First-principles data

r²SCAN with semicore states predicts that a Ga atom (bonded to 5 O at 1.87 to 1.99 Å) in amorphous InGaZnO4 (quenched sample no. 2, free of defects) (remark: such values missed their lab check; a learned potential made the glass) has a ⁷¹Ga quadrupolar coupling constant C_Q of 11.4 MHz.